| formula | space group | method | result | observed |
|---|---|---|---|---|
| LiNi3NbO6 | C2 | r²SCAN+U | ρ_calc 5.66 g/cc; energy above the convex hull of competing phases 78 meV/atom | - |
| Sc4Ni4Si7 | #139 | r2SCAN meta-GGA | ρ_calc 4.80 g/cc; energy above the convex hull of competing phases 57 meV/atom; E_coh per atom 5.24 eV per atom; DOS at EF 0.33 per eV per atom | - |
| (POBr3)(P4O9) | #8 | r²SCAN+D4 | ρ_calc 2.78 g/cc; energy above the convex hull of competing phases 73 meV/atom | - |
| LiReO4 | R-3 | r²SCAN+rVV10 | ρ_calc 4.15 g/cc; energy above the convex hull of competing phases 45 meV/atom; E_coh per atom 5.45 eV per atom | LiReO4 (phase not stated): density 4.61 g/cm³ |
| orthorhombic perovskite sodium magnesium hydride | - | r2SCAN meta-GGA | ρ_calc 1.52 g/cc; energy above the convex hull of competing phases -23 meV/atom; E_coh per atom 2.26 eV per atom | - |
| CrV7O8 | C2/m | r²SCAN+U | ρ_calc 5.52 g/cc; energy above the convex hull of competing phases 66 meV/atom | - |
| Mg7Au | C2/m | r2SCAN meta-GGA | ρ_calc 3.62 g/cc; energy above the convex hull of competing phases 69 meV/atom; E_coh per atom 2.07 eV per atom; DOS at EF 0.34 per eV per atom | - |
| β-platinum dioxide | - | r²SCAN+rVV10 | ρ_calc 11.84 g/cc; energy above the convex hull of competing phases -196 meV/atom; E_coh per atom 4.61 eV per atom | PtO2 (P-3m1): density 10.2 g/cm³ |